DFT results

Ni4Cu5 (space group I4/mmm), (100) surface, 11.2 Å film
functional: r2SCAN+rVV10
remark: doubtful: it includes the strain energy of another functional's geometry
surface energy: 2.4 J/m^2

fluorite-type BaF₂ (110) surface, 4.3 Å thick layer
functional: PBEsol+D3
surface energy: 0.6 J/m^2
observed: BaF2 (Fm-3m): surface energy = 0.28 J/m² (single crystal, solid-vapour)